DFT results

Al3Sc in Pm-3m, Mn migration by the vacancy mechanism, on Al's site, paired with a vacancy of Al
functional: optB86b-vdW on r2SCAN geometries
magnetic moment of Mn (at the transition state): 3.20 μB